We ran WC on RuMoV₂ (P4/mmm) and found that its N(E) within ~0.2 eV of EF is 0.536 states/eV per atom and its mean carrier speed at the Fermi energy is 4.308 10⁵ m/s. We ran revTPSS on AgTa₃ (Cmmm) and found that its N(E) within ~0.2 eV of EF is 0.808 states/eV per atom and its mean carrier speed at the Fermi energy is 3.949 10⁵ m/s.